First-principles data

At the r2SCAN level, a substitutional iridium impurity at the indium site in ordered In0.25Al0.75P in P-43m (chemically ordered alloy) (remark: this charge state isn't settled) shows a distance from the Ir atom to its nearest neighbour, P (charge 0) of 2.33 Å, a displacement of the Ir atom from the lattice site (charge 0) of 0.01 Å, a distance from the Ir atom to its nearest neighbour, P (charge -1) of 2.35 Å and a displacement of the Ir atom from the lattice site (charge -1) of 0.00 Å.